First-principles data

Formula & Symmetry & Case & Method & Remark & Result \\
\hline
MnS6F2 & C2/m & spins alternating (010) planes & rev-vdW-DF2 & - & largest spin moment on one atom 4.458 μB; energy relative to the ferromagnetic start -1.18 meV per Mn atom \\
rhombohedral SnInSb & R3m & - & PET-OMAD-S (machine-learned potential) & - & lowest optical phonon at the zone centre (negative if imaginary) 43.02 cm⁻¹ \\
tetragonal InCuGeS$_4$ & I-4 & - & PBEsol+D3 & - & calculated band gap 1.26 eV \\
tetragonal Mn$_2$NbZr & P4/mmm & - & SevenNet-0 (machine-learned potential) & - & formation energy -0.09 eV per atom \\
tetragonal HfBa$_2$O$_4$ & I4/mmm & - & MACE-MPA-0 (machine-learned potential) & - & volume 17.2 Å³ per atom \\
rhombohedral InPF$_6$ & R-3 & - & mBEEF & - & calculated band gap 5.28 eV \\
tetragonal FeCa$_2$O$_3$Br & P4/nmm & - & rVV10 & not the ground state & density of states within about 0.4 eV of the Fermi level 0.407 states/eV per atom; spin polarisation near the Fermi level -71.92 %; largest spin moment on one atom 3.301 μB \\
trigonal PdCsO$_6$Br & P312 & +2.25% equibiaxial strain in (11-20) & PBEsol & - & volume 16.9 Å³ per atom \\
TaGeNi12Ga2 & I4/mmm & -3% biaxial strain in the (001) plane & r2SCAN & - & volume 11.0 Å³ per atom \\
monoclinic In$_2$Ag$_6$Au$_3$ & C2/m & - & MACE-MPA-0 (machine-learned potential) & - & lowest optical phonon at the zone centre (negative if imaginary) 36.41 cm⁻¹ \\
NaGeSb & P63mc & - & mTASK & - & hole mass (harmonic mean over directions) 0.429 m_e \\
C2H8ClN & C2/m & - & rVV10 & - & formation energy -0.37 eV per atom \\